First-principles data

At the DFT-HSE06 level, AcK3Se6Sm2 in C2/m, monoclinic (remark: 4f levels left out) shows a computed least direct gap of 3.21 eV, a computed band gap with spin-orbit coupling of 2.71 eV and a computed least direct gap with spin-orbit coupling of 3.15 eV.

According to DFT-HSE06, AlAuHoLi in F-43m, cubic (remark: 4f levels left out) has a computed least direct gap of 1.46 eV, a computed band gap with spin-orbit coupling of 0.46 eV and a computed least direct gap with spin-orbit coupling of 1.40 eV.

According to DFT-r2SCAN, As3Ga5S3 in Pmm2, orthorhombic has a computed least direct gap of 1.30 eV.

At the GW (G0W0@r2SCAN) level, O4TaV in C2/m, monoclinic shows a computed least direct gap of 2.26 eV, a computed band gap with spin-orbit coupling of 2.20 eV, a quasiparticle weight at valence top of 0.68 and a quasiparticle weight at conduction bottom of 0.68.

At the DFT-HSE06 level, C16H16N6O12 in P-1 shows a computed least direct gap of 3.44 eV and a computed band gap with spin-orbit coupling of 3.42 eV.

At the DFT-r2SCAN level, BaNiPaS3 in Cmcm shows a computed least direct gap of 0.24 eV and a computed band gap with spin-orbit coupling of 0.16 eV.

According to DFT-HSE06, keutschite (AgAsCu2S4) has a computed least direct gap of 1.21 eV and a computed band gap with spin-orbit coupling of 1.20 eV.

At the DFT-HSE06 level, C8H8N6O3 in P-1, triclinic shows a computed least direct gap of 3.58 eV and a computed band gap with spin-orbit coupling of 3.47 eV.

According to DFT-HSE06, Na2O6OsRb3 in C2/m, monoclinic has a computed least direct gap of 1.29 eV.

At the DFT-HSE06 level, C13H19N5O3 in P-1 shows a computed least direct gap of 4.75 eV and a computed band gap with spin-orbit coupling of 4.71 eV.

At the r2SCAN+rVV10 level, PbRa3S4 in Pmmm, orthorhombic shows a computed least direct gap of 2.35 eV and a computed band gap with spin-orbit coupling of 1.85 eV.

According to DFT-HSE06, K3LiSi4 in Pnma, orthorhombic has a computed least direct gap of 2.14 eV and a computed band gap with spin-orbit coupling of 2.14 eV.

At the DFT-HSE06 level, O8Pt3Sr2 in R-3m, rhombohedral shows a computed least direct gap of 2.60 eV, a computed band gap with spin-orbit coupling of 2.53 eV and a computed least direct gap with spin-orbit coupling of 2.69 eV.

According to DFT-HSE06, RbK2NaBr4 in Cmcm has a computed least direct gap of 5.23 eV, a computed band gap with spin-orbit coupling of 5.10 eV and a computed least direct gap with spin-orbit coupling of 5.10 eV.

According to DFT-HSE06, LiScUSe4 in Imma has a computed least direct gap of 2.07 eV.

At the DFT-HSE06 level, Br6KNiPd in C2, monoclinic shows a computed least direct gap of 1.43 eV.